Simulation summary

* (As4SeS2)(As4S3)2 in Cm: r2SCAN+rVV10 E_form -0.12 eV/atom
* Lu2Te3 in R-3m: r2SCAN+D4 modulus of rigidity (G) 16 GPa, Young's modulus 40 GPa
* CaZn2MnN16H32Cl8 in P2/m: r2SCAN+rVV10 mean atomic volume 9.7 Å^3/atom
* Ba8ScHf3Ta4O24 in P3m1: r2SCAN meta-GGA E_form -3.38 eV/atom